Calculated properties

When a defect pair of a carbon dopant on an oxygen site and a lanthanum dopant on a hafnium site in monoclinic hafnium(IV) oxide (P21/c) (4-fold Hf-coordinated O site, mean distance 2.20 Å, total magnetic moment 0 μB for q = -1 and 1 μB for q = -2, metastable configuration for q = -2) is calculated with HISS, the generalised configuration coordinate offset ΔQ between the -1 and -2 charge states is 5.67 amu^½ Å and the maximum ionic displacement between the -1 and -2 charge states is 0.53 Å.